According to DFT (r2SCAN), K3AuH4 [Pmmn] has a density of states effective mass for electrons of 1.0 m₀, a 300 K effective density of conduction-band states NC of 2.5e+19 cm^-3, an energy offset of the second conduction band from the first of 0.27 eV, a hole effective mass mp* of 4.2 m₀, a density of states effective mass of holes of 8.9 m₀ and a VB effective density of states at room temperature of 6.7e+20 cm^-3.

According to r2SCAN+U, Mg6MnVO8 [P4/mmm] has a ΔE_hull of 36 meV atom⁻¹ and a density of 4.08 g cm⁻³.

At the r2SCAN+rVV10 level, Nd3N2SeBr [No. 62] shows a density of states effective mass for electrons of 2.7 m₀, a 300 K effective density of conduction-band states NC of 1.1e+20 cm^-3, an energy offset of the second conduction band from the first of 0.00 eV, a hole effective mass mp* of 2.1 m₀, a density of states effective mass of holes of 5.5 m₀ and a VB effective density of states at room temperature of 3.2e+20 cm^-3.

According to DFT (r2SCAN), WPt2 [No. 139] has a color coordinate L* of 84, an a* value of 1, a CIELAB b* (+ yellow, − blue) of 6 and a C* of 6.

At the r2SCAN+U level, Li3NiOF3 [No. 123] shows a ΔE_hull of 55 meV atom⁻¹ and a density of 3.76 g cm⁻³.

According to DFT (r2SCAN), SrAg2ZnIn [No. 44] has a G-modulus of 14.8 GPa, a Young's modulus (Y) of 40.8 GPa, a Poisson's coefficient ν of 0.38, a density of 6.86 g cm⁻³, a bulk modulus (K) of 55.3 GPa and a universal anisotropic index of 0.80.

At the r2SCAN+rVV10 level, C10H14N2O8P2Zn2 [P21/c] shows a NN H–O separation of 0.97 angstrom, a NN H–C separation of 1.08 angstrom, a NN N–C separation of 1.34 angstrom, a nearest-neighbour spacing d(C–C) of 1.38 angstrom, a NN H–P separation of 1.40 angstrom and a NN P–O separation of 1.52 angstrom.

According to DFT (r2SCAN), Sc3CoAg [No. 69] has a theoretical energy gap of 0.0 eV.